Computed values

CdI2-type platinum(IV) selenide, two-dimensional (2D) nanosheet, number of layers: 3 | DFT (LDA) | N(EF): 0.202 states/eV per atom
orthorhombic ordered W0.5Mo0.5Te2 (Pmn21), two-dimensional (2D) nanosheet, number of layers: 4 | DFT (LDA) | N(EF): 0.204 states/eV per atom
(010) orthorhombic CdIn surface (Cmmm), 11.8 Å slab | revPBE (remark: doubtful) | N(EF): 0.485 states/eV per atom
rhombohedral ScSbSTe2 (R3m), two-dimensional (2D) nanosheet, number of layers: 3 | DFT (LDA) | N(EF): 0.225 states/eV per atom
HgPb2Sn (Cm), (010) surface, 3.4 Å film | DFT (PBEsol) (remark: doubtful) | N(EF): 0.396 states/eV per atom
monoclinic ordered Zr0.5Ti0.5Se2 (P2/m), two-dimensional (2D) nanosheet, number of layers: 3 | PBE+D2 | N(EF): 0.162 states/eV per atom
CoFe, thin (110)-oriented layer, ~12 Å thick | DFT (r2SCAN) | N(EF): 0.378 states/eV per atom | near-EF spin polarization: -39.00 % | highest spin moment of any atom: 3.155 μB
(110) rock-salt titanium(III) nitride surface, 5.9 Å slab | DFT (PBEsol) | N(EF): 0.464 states/eV per atom
(001) cubic nickel surface (Fm-3m), 10.6 Å slab | WC (remark: doubtful) | N(EF): 1.720 states/eV per atom
B11 TiCu | DFT (PBEsol) | N(EF): 0.619 states/eV per atom | average band velocity magnitude at EF: 3.908 10⁵ m/s
orthorhombic ZrTa (Cmmm) | DFT (PBEsol) | N(EF): 1.703 states/eV per atom | average band velocity magnitude at EF: 4.189 10⁵ m/s
(100) orthorhombic Ti2NiSn surface (Ama2), 4.6 Å slab | DFT (r2SCAN) | N(EF): 1.395 states/eV per atom
(10-10) rhombohedral MgPb surface (R-3m), 9.3 Å slab | DFT (r2SCAN) (remark: doubtful) | N(EF): 0.312 states/eV per atom
1T-TiSSe, two-dimensional (2D) nanosheet, number of layers: 2 | rVV10 | N(EF): 0.241 states/eV per atom
Ti3Ag (Pm-3m) | DFT (r2SCAN) | N(EF): 2.126 states/eV per atom | average band velocity magnitude at EF: 1.421 10⁵ m/s
(100) orthorhombic TaMo surface (Cmmm), 8.1 Å slab | DFT (PBE) (remark: doubtful) | N(EF): 1.177 states/eV per atom